Calculated properties

Ca2MgN (R-3m, no. 166); r2SCAN+rVV10; width of the clear window above the lowest plasmon: 0.00 eV; width of the hyperbolic range of photon energy: 1.65 eV; chroma C*: 16; lightness L*: 76; redness a*: 7; yellowness b*: 14
BiISr (I4/mmm, no. 139); DFT (r2SCAN); width of the clear window above the lowest plasmon: 0.05 eV; width of the hyperbolic range of photon energy: 2.11 eV; chroma C*: 54; lightness L*: 80; redness a*: 1; yellowness b*: 54
LiSb (P4/mmm, no. 123); DFT (r2SCAN); width of the clear window above the lowest plasmon: 0.00 eV; width of the hyperbolic range of photon energy: 1.66 eV; chroma C*: 3; lightness L*: 86; redness a*: -3; yellowness b*: 2
OSiZr (P4/nmm, no. 129); DFT (r2SCAN); width of the clear window above the lowest plasmon: 0.00 eV; width of the hyperbolic range of photon energy: 1.17 eV; chroma C*: 7; lightness L*: 72; redness a*: -6; yellowness b*: 3
AuCsRb (C2/m, no. 12); DFT (r2SCAN); width of the clear window above the lowest plasmon: 0.00 eV; width of the hyperbolic range of photon energy: 0.00 eV; chroma C*: 6; lightness L*: 38; redness a*: 5; yellowness b*: -4
BiI2Y2 (P-3m1, no. 164); r2SCAN+rVV10; width of the clear window above the lowest plasmon: 0.05 eV; width of the hyperbolic range of photon energy: 0.84 eV; chroma C*: 10; lightness L*: 54; redness a*: -6; yellowness b*: 9
BiCa (Pm-3m, no. 221); DFT (r2SCAN); width of the clear window above the lowest plasmon: 0.00 eV; width of the hyperbolic range of photon energy: 0.00 eV; least plasma energy over polarisations: 6.76 eV
BClF3Hg4 (P1, no. 1); r2SCAN+rVV10; width of the clear window above the lowest plasmon: 1.45 eV; width of the hyperbolic range of photon energy: 4.17 eV; chroma C*: 1; lightness L*: 71; redness a*: 0.00; yellowness b*: -1
bismuth dioxide (BiO2) (P42/mnm, no. 136); DFT (r2SCAN); width of the clear window above the lowest plasmon: 0.77 eV; width of the hyperbolic range of photon energy: 0.00 eV; chroma C*: 18; lightness L*: 43; redness a*: -5; yellowness b*: -17
ClFMoO (Immm, no. 71); r2SCAN+rVV10; width of the clear window above the lowest plasmon: 0.73 eV; width of the hyperbolic range of photon energy: 2.10 eV; chroma C*: 30; lightness L*: 64; redness a*: 3; yellowness b*: 30
CdLi2Zn (F-43m, no. 216); r2SCAN+rVV10; width of the clear window above the lowest plasmon: 0.00 eV; width of the hyperbolic range of photon energy: 0.00 eV; chroma C*: 25; lightness L*: 95; redness a*: -8; yellowness b*: 24
rock-salt gallium telluride; r2SCAN+rVV10; width of the clear window above the lowest plasmon: 0.00 eV; width of the hyperbolic range of photon energy: 0.00 eV; chroma C*: 11; lightness L*: 82; redness a*: -11; yellowness b*: 0.00
HgS2Ta (Pmc21, no. 26); r2SCAN+rVV10; width of the clear window above the lowest plasmon: 0.00 eV; width of the hyperbolic range of photon energy: 0.68 eV; chroma C*: 9; lightness L*: 56; redness a*: 4; yellowness b*: -8
GeLi3 (P63/mmc, no. 194); DFT (r2SCAN); width of the clear window above the lowest plasmon: 0.00 eV; width of the hyperbolic range of photon energy: 0.00 eV; chroma C*: 13; lightness L*: 60; redness a*: 12; yellowness b*: -6
cubic BaNbO3; r2SCAN+rVV10; width of the clear window above the lowest plasmon: 0.49 eV; width of the hyperbolic range of photon energy: 0.00 eV; chroma C*: 77; lightness L*: 50; redness a*: 68; yellowness b*: 36
IOTeY (P4/nmm, no. 129); r2SCAN+rVV10; width of the clear window above the lowest plasmon: 0.08 eV; width of the hyperbolic range of photon energy: 0.95 eV; chroma C*: 7; lightness L*: 60; redness a*: -5; yellowness b*: 6